Calculated properties

formula, space group, system, functional, result, expt.
half-Heusler MnCoTe, -, "ε_[111] = +3%, uniaxial", r2SCAN, cell length a 5.871 Å; ρ 7.932 g cm⁻³; mean nearest-neighbour (NN) spacing 2.528 Å; shortest bond length from Mn to its first coordination sphere 2.526 Å; longest Mn bond length in the first coordination shell 2.590 Å; average strain perpendicular to the loading direction -0.861 %, -
hcp cadmium, -, -, r2SCAN, cell length a 2.961 Å; length of lattice vector c 5.800 Å; ρ 8.479 g cm⁻³; mean nearest-neighbour (NN) spacing 2.961 Å; shortest bond length from Cd to its first coordination sphere 2.961 Å; longest Cd bond length in the first coordination shell 3.366 Å, "a = 2.98 Å, density = 8.7 g/cm³ (given as specific gravity)"
orthorhombic MgRuAl, "Pmmm, orthorhombic", -, PBEsol, cell length a 2.895 Å; cell length b 4.051 Å; length of lattice vector c 4.621 Å; ρ 4.668 g cm⁻³; mean nearest-neighbour (NN) spacing 2.569 Å; average distance from Ru to its 10 nearest neighbors 2.665 Å, -
tetragonal Ga2AlPAs2, "I-4m2, tetragonal", -, r2SCAN, cell length a 3.960 Å; length of lattice vector c 16.78 Å; ρ 4.383 g cm⁻³; mean nearest-neighbour (NN) spacing 2.414 Å; shortest bond length from Al to its first coordination sphere 2.441 Å; longest Al bond length in the first coordination shell 2.441 Å, -
monoclinic CdZn2SSe2, "Cm, monoclinic", -, r2SCAN, "cell length a 13.44 Å; cell length b 4.021 Å; length of lattice vector c 5.743 Å; ρ 5.115 g cm⁻³; mean nearest-neighbour (NN) spacing 2.416 Å; ∠(a, c) of the conventional cell 115.0 deg", -
BeCdSe2, Pmc21, -, r2SCAN, cell length a 3.898 Å; cell length b 7.019 Å; length of lattice vector c 6.549 Å; ρ 5.179 g cm⁻³; mean nearest-neighbour (NN) spacing 2.347 Å, -
triclinic NbW5, "P-1, triclinic", -, r2SCAN, cell length a 3.182 Å; cell length b 5.290 Å; length of lattice vector c 6.383 Å; ρ 17.29 g cm⁻³; mean nearest-neighbour (NN) spacing 2.743 Å; average distance from Nb to its 8 nearest neighbors 2.777 Å, -
tetragonal TaCoGe, "P4/nmm, tetragonal", "ε_[001] = +0.75%, uniaxial", r2SCAN, cell length a 3.665 Å; length of lattice vector c 6.250 Å; ρ 12.36 g cm⁻³; mean nearest-neighbour (NN) spacing 2.467 Å; shortest bond length from Ta to its first coordination sphere 2.652 Å; longest Ta bond length in the first coordination shell 2.768 Å, -